Computed values

When antiperovskite Ca3GeN is calculated with DFT (r2SCAN), the calculated band gap is 0.0 eV.
We ran DFT (PBEsol) on a (110)-oriented PdNiGeSi surface (Pmm2) (4.6 Å film) and found that its calculated band gap is 0.0 eV.
We ran DFT (PBE) on a (010)-oriented TiNbSi4 surface (P21/m) (7.1 Å film) and found that its calculated band gap is 0.0 eV.
When Al2S3 (R-3c) is calculated with HSEsol, the calculated band gap is 3.3 eV. When Al2S3 (wurtzite) is measured, the band gap is 4.1 eV (298 K).
When MgZnCd2O4 (Amm2) is calculated with hybrid DFT (HSE06), the calculated band gap is 1.9 eV.
We ran hybrid DFT (HSE06) on AlIn2Ga3As6 (P31m) and found that its calculated band gap is 0.9 eV.
When the (10-10) surface of MgZnSe2 (P63mc) (7.2 Å film) is calculated with hybrid DFT (HSE06), the calculated band gap is 2.8 eV.
When a nanosheet of GeCrTe3 (R-3) (1 layer) is calculated with PBE+D3(BJ), the calculated band gap is 0.2 eV. In the lab, bulk GeCrTe3 (R-3) shows a band gap of 0.6 eV (indirect, approximate).